Simulation summary

With DFT (PBEsol), we obtain for Sc3GaN4 (space group Cmmm) (-1.5% biaxial strain in the (010) plane) an E_strained − E_unstrained of 6.753 meV/atom and an average of the two in-plane principal stresses (tension taken as positive) of -6.769 GPa.
With MACE-MPA-0 (machine-learned potential), we obtain for Ni3In (space group Pm-3m) (-1% uniaxial strain along [110]) an E_strained − E_unstrained of 0.830 meV/atom and an applied uniaxial stress (σ > 0 for tension) of -2.066 GPa.
Calculations on SrCuTeF (space group P4/nmm) (+1.2% uniaxial strain along [100]) with DFT-LDA yield an E_strained − E_unstrained of 0.705 meV/atom and an applied uniaxial stress (σ > 0 for tension) of 1.090 GPa.
With PET-MAD-S 1.6+D3(BJ) (machine-learned potential), we obtain for Ca3SeC3 (space group P-6m2) (+2% biaxial strain in the (0001) plane) an E_strained − E_unstrained of 7.511 meV/atom and an average of the two in-plane principal stresses (tension taken as positive) of 3.156 GPa.
With PET-OMAD-S (machine-learned potential), we obtain for diamond (carbon) (+2.25% shear strain between [001] and [110]) an E_strained − E_unstrained of 4.675 meV/atom and a shear component of the stress tensor of 12.07 GPa.
Calculations on FeCo2AlC (space group P4/mmm) (+2% biaxial strain in the (100) plane, other dimensions held) with HSE06 hybrid DFT (remark: doubtful: the reference from which the result counts may be unsound) yield an E_strained − E_unstrained of -24.31 meV/atom and an average of the two in-plane principal stresses (tension taken as positive) of 5.095 GPa.
Calculations on PbCdSnS3 (space group P3m1) (-1.5% biaxial strain in the (0001) plane) with r2SCAN meta-GGA yield an E_strained − E_unstrained of 3.377 meV/atom and an average of the two in-plane principal stresses (tension taken as positive) of -1.520 GPa.
Calculations on Sr2ScO3Cl (space group P4/nmm) (-1.5% uniaxial strain along [110]) with SevenNet-l3i5+D3(BJ) (machine-learned potential) yield an E_strained − E_unstrained of 1.797 meV/atom and an applied uniaxial stress (σ > 0 for tension) of -2.303 GPa.
Calculations on MnPtNi4 (space group Cmmm) (+0.75% uniaxial strain along [100]) with SevenNet-l3i5 (machine-learned potential) yield an E_strained − E_unstrained of 0.279 meV/atom and an applied uniaxial stress (σ > 0 for tension) of 1.045 GPa.
Calculations on CaGe3S4 (space group Pm) (+2.4% biaxial strain in the (010) plane) with DFT-LDA (remark: doubtful: the cells may differ in a second way, such as a distortion that only some of them made, so their differences needn't come from the stated change) yield an E_strained − E_unstrained of 0.975 meV/atom.
Calculations on YScIn2N4 (space group P4mm) (-2% biaxial strain in the (001) plane) with vdW-DF3-opt1 yield an E_strained − E_unstrained of 10.13 meV/atom and an average of the two in-plane principal stresses (tension taken as positive) of -6.332 GPa.
Calculations on Ag2CdGeTe2Se2 (space group C2) (+1.5% biaxial strain in the (100) plane) with PET-OMAD-S (machine-learned potential) yield an E_strained − E_unstrained of 1.575 meV/atom and an average of the two in-plane principal stresses (tension taken as positive) of 0.559 GPa.